Calculated properties

Calculations on the etch step (*O)SiF3 + *Si-F → *O-*Si + SiF4(g), where the two that stay were already bonded before the step (SiF4 leaving, with a neighbour's F; once the site has reacted with 1 HF) on a-SiO₂ (4.1 F/nm²) (at the Si that starts bonded to F at 1.56, F at 1.57, F at 1.57 and O at 1.61 Å, whose 1.61 Å bond breaks, 1.45 nm² cell) with HSE06-D3(BJ)//r2SCAN+rVV10 with a CCSD(T) cluster correction (remark: r2SCAN+rVV10 missed its lab check on desorption; one patch of a glass that a learned potential made; one site of one small amorphous model; the surface is metastable, as it has a lower form) yield a reaction energy ΔE with the products at infinite separation of 3.34 eV. Calculations on the reaction Al (second layer) + Ge (top layer) → Al (top layer) + Ge (second layer) (direct exchange between the top two layers; the two bonded atoms swap places directly, with no adatom or vacancy to help) on clean Ge-terminated Si(001)-(2×1) (2.36 nm² cell) with r2SCAN+rVV10 (remark: not checked against measurements; the reference surface relaxed to a lower form) yield a ΔE_rxn of -0.31 eV and a ΔEr to the product at the lowest-energy site found of -0.40 eV. Calculations on the reaction Hf(CpH)(NH2)Cl2* → Hf(CpH)(NH2)Cl* + Cl* on Hf/N-terminated HfN(100) with r2SCAN+rVV10//rev-vdW-DF2 (remark: this method puts whole depositions too far uphill) yield a reaction energy with each species adsorbed separately of 0.02 eV. With RPBE//rev-vdW-DF2, we obtain for the dissociation of adsorbed HCOOH into adsorbed HCOO and H on the Ir(211) surface precovered with 1.6 MeCp ligands per nm² (1.82 nm² cell) (remark: not checked against measurements) a reaction energy with each species adsorbed separately of -1.19 eV. Calculations on the reaction AlCl* → Al* + Cl* on Al-terminated D023-ZrAl3(110) with optB88-vdW//rev-vdW-DF2 (remark: this method puts whole depositions too far uphill) yield a reaction energy with each species adsorbed separately of -0.33 eV. Calculations on SiFI* dissociation to SiI* + F* on the CoSi₂(110) surface exposing both Co and Si with r2SCAN+rVV10//rev-vdW-DF2 (remark: not checked against measurements) yield a reaction energy with each species adsorbed separately of -0.25 eV. Calculations on the elementary step Rh(CH₂CHCH₂)₃* + * → Rh(CH₂CHCH₂)₂* + CH₂CHCH₂* on Rh(100) with RPBE//rev-vdW-DF2 (remark: this method puts whole depositions too far uphill; a bond is so stretched that an adsorbate may be little more than its pieces) yield a reaction energy with each species adsorbed separately of -0.81 eV. With r2SCAN+rVV10//rev-vdW-DF2, we obtain for the elementary step Ni(PF₃)₃* + * → Ni(PF₃)₂* + PF₃* on Al-terminated NiAl(100) (remark: this method puts whole depositions too far uphill) a reaction energy with each species adsorbed separately of -2.38 eV.